interfacial O-vacancy–NH complex at the a-HfO2/1L-WSe2 interface, 2.0 Å into the amorphous HfO2 from interface 1; HSE06+D3(BJ) (remark: one site in one model; the passivant doesn't stay bonded at the defect; this method missed its lab check); Fermi contact coupling of 1H at the atom carrying the most spin, charge state -1 993.9 MHz